Computed values

r²SCAN+rVV10 predicts that free-standing monolayer 1H-MoS₂ at 6% biaxial tension with two S vacancies, one in each face and as close as possible, plus one adsorbed Mo atom (where it lands) (remark: this method missed its lab check) has a distance of the atom from the monolayer mid-plane of 1.27 angstrom.
r²SCAN+rVV10 predicts that one Fe atom on free-standing monolayer h-BN with a four-atom hole (one N and its three neighbours) whose 6 rim atoms are replaced by O (at the transition state for passing through) has a distance of the atom from the monolayer mid-plane of 0.00 angstrom, a net Bader charge of Fe of 0.33 e, an atomic moment of iron by Hirshfeld analysis of 3.60 Bohr magnetons, a total spin moment M_tot of 4 Bohr magnetons, a shortest Fe–O distance d_min of 2.28 angstrom and a deformation energy, E_def, of the 2D sheet of 0.06 eV.
r²SCAN+rVV10 gives one Fe atom on a defect-free, freestanding hexagonal SiO₂ bilayer (where it lands) (remark: this method missed its lab check) a distance of the atom from the monolayer mid-plane of 4.46 angstrom.
r²SCAN+rVV10 predicts that one Sr atom on a defect-free, freestanding hexagonal SiO₂ bilayer (where it lands) (remark: this method missed its lab check) has a distance of the atom from the monolayer mid-plane of 3.14 angstrom.
r²SCAN+rVV10 gives one Cr atom on free-standing monolayer 1H-MoSe2 with two Se vacancies, one in each face and as close as they can be (at the transition state for passing through) a distance of the atom from the monolayer mid-plane of 0.31 angstrom, a net Bader charge of Cr of 0.73 e, an atomic moment of chromium by Hirshfeld analysis of 0.94 Bohr magnetons, a total spin moment M_tot of 0 Bohr magnetons, a shortest Cr–Mo distance d_min of 2.34 angstrom and a shortest Cr–Se distance d_min of 2.43 angstrom.
r²SCAN+rVV10 gives one Li atom on free-standing monolayer 1H-MoS2 with Nb in place of one Mo (at the transition state for passing through) a distance of the atom from the monolayer mid-plane of 0.00 angstrom, a net Bader charge of Li of 0.80 e, an atomic moment of lithium by Hirshfeld analysis of 0.00 Bohr magnetons, a total spin moment M_tot of 0 Bohr magnetons, a shortest Li–Mo distance d_min of 2.15 angstrom and a shortest Li–Nb distance d_min of 2.19 angstrom.
r²SCAN+rVV10 predicts that single niobium adatom on suspended monolayer GaS without defects (at its deepest site) (remark: a lower state that displaces an atom of the sheet isn't counted) has a distance of the atom from the monolayer mid-plane of 0.00 angstrom, a net Bader charge of Nb of 0.67 e, an atomic moment of niobium by Hirshfeld analysis of 0.60 Bohr magnetons, a total spin moment M_tot of 1 Bohr magnetons, a shortest Nb–Ga distance d_min of 2.57 angstrom and a shortest Nb–S distance d_min of 2.83 angstrom.
r²SCAN+rVV10 predicts that one Cu atom on free-standing pristine graphene (at the transition state for passing through) has a distance of the atom from the monolayer mid-plane of 0.49 angstrom, a net Bader charge of Cu of 0.71 e, an atomic moment of copper by Hirshfeld analysis of 0.09 Bohr magnetons, a total spin moment M_tot of 1 Bohr magnetons, a shortest Cu–C distance d_min of 1.86 angstrom and a deformation energy, E_def, of the 2D sheet of 12.89 eV.
rev-vdW-DF2 gives single Cd atom on freestanding 1H-TaS₂ monolayer with an S divacancy formed by removing the top and bottom S atoms of one column (where it lands) (remark: the same calculation in r2SCAN+rVV10 missed its lab check) a distance of the atom from the monolayer mid-plane of 2.32 angstrom.
r²SCAN+rVV10 predicts that one Pt atom on free-standing graphene with a single C vacancy whose 3 rim atoms are replaced by N (at the transition state for passing through) has a distance of the atom from the monolayer mid-plane of 0.02 angstrom, a net Bader charge of Pt of 0.76 e, a shortest Pt–N distance d_min of 1.88 angstrom, a shortest Pt–C distance d_min of 2.28 angstrom and a deformation energy, E_def, of the 2D sheet of 3.21 eV.
r²SCAN+rVV10 gives one Cr adatom on free-standing monolayer 1H-MoS₂ with a 21.8° pentagon-heptagon tilt boundary containing Mo-Mo bonds (where it lands) (remark: this method missed its lab check) a distance of the atom from the monolayer mid-plane of 1.75 angstrom.
r²SCAN+rVV10 predicts that one W atom on free-standing pristine monolayer 1H-MoSe2 (where it lands) (remark: this method missed its lab check) has a distance of the atom from the monolayer mid-plane of 3.14 angstrom.
r²SCAN+rVV10 gives one Zn atom on free-standing monolayer h-BN with a six-atom hole (one ring) whose 6 rim atoms each carry one H (where it lands) (remark: this method missed its lab check) a distance of the atom from the monolayer mid-plane of 2.58 angstrom.
r²SCAN+rVV10 predicts that an isolated S atom on a suspended pristine bilayer of hexagonal SiO₂ (where it lands) has a guest–midplane distance of 4.40 angstrom, a net Bader charge of sulfur of 0.01 e, a magnetic moment in the PAW sphere of S of 1.13 μB, a shortest guest–sheet S–O distance of 3.22 angstrom, a shortest guest–sheet S–Si distance of 3.91 angstrom and a largest shift in position of a sheet atom of 0.04 angstrom.
r²SCAN+rVV10 gives one Ga atom on defect-free freestanding single-layer 1T-ZrS₂ (where it lands) (remark: this method missed its lab check) a distance of the atom from the monolayer mid-plane of 3.16 angstrom.
r²SCAN+rVV10 predicts that Cd single atom on defective free-standing 1H-WS₂ monolayer with one missing W atom (where it lands) (remark: this method missed its lab check) has a distance of the atom from the monolayer mid-plane of 0.00 angstrom.